VGaO4 in No. 63, point defect O(i), at the defect's most favorable μ limit by r²SCAN with HSE06 band edges => defect formation energy at the valence band maximum (q = +1) 1.47 eV, defect formation energy at the valence band maximum (q = 0) 3.05 eV, defect formation energy at the valence band maximum (q = -1) 6.86 eV, defect formation energy at the valence band maximum (q = -2) 9.73 eV
(101)-oriented yavapaiite-type BaZrP2O8 surface, top layer O, then O and 2 O by r2SCAN => shift of the outer O atoms toward the vacuum, relative to the slab midplane -0.30 Å
2H-WSe2 in No. 194, nearest-neighbor O(Se)–Cl(Se) pair by HSE06 => donor level (1+/0) above E_v 1.15 eV, donor level (1+/0) below E_c 0.29 eV
Bi4Au3La3 in No. 220, point defect Va(Bi) by r²SCAN+rVV10 with HSE06 band edges => no. of unpaired electrons for defect charge +1 0.00, no. of unpaired electrons for defect charge 0 1, no. of unpaired electrons for defect charge -1 0.00
ScCrO4 in I41/amd, (110) surface, ending in 2 O over ScCr by r2SCAN => work function 5.49 eV
Eu3Al2As4 in C2/c, (001) surface, ending in Eu over Al by r²SCAN+rVV10 => work function 2.36 eV
Ti6Ru7Al16 in Fm-3m, (111) surface, ending in 3 Ti over 3 Al and, on the other side, ending in 3 Al over Al by r2SCAN => average surface energy of the two slab faces 1.85 J/m2, mean surface stress (f_xx + f_yy)/2 (tension positive) 1.4 N/m
(110)-oriented SnGeS3 surface in No. 14, top layer Sn, then S, from the bulk band edges by r²SCAN+rVV10 => IP 5.21 eV
α-Al4SiC4, point defect C(Si) by r²SCAN with HSE06 band edges => ZPL of the conduction-band-to-defect transition (initial charge state +1) 1.51 eV, relaxation energy E_rel (electron capture, initial charge +1) 0.76 eV, average vibrational quantum for electron capture by a centre of charge +1 57 meV, lower limit on the Huang–Rhys factor for electron capture by a center of charge +1 13.4, classical barrier for nonradiative electron capture in the +1 charge state 0.19 eV, vertical emission energy for radiative electron capture by the +1 state 0.75 eV
SiC, diffusion of interstitial S, 3C, neutral charge state by HSE06 (remark: r2SCAN's barrier changed by +0.32 eV from the smaller supercell to the larger, so it may not be converged in the cell's size; this method missed its lab check) => activation energy for 3D migration 1.38 eV
Mg0.5Zn0.5GeP2 in No. 122, substitutionally disordered alloy by HSE06 => gap from the valence-band maximum to the conduction-band edge at zone-boundary k = (0.5, 0.5, 0) 2.20 eV
Ag3AsO4 in No. 218, Ag diffusion via vacancies, ion charge: 1, path: the easiest by r²SCAN on a learned potential's paths => migration barrier 0.07 eV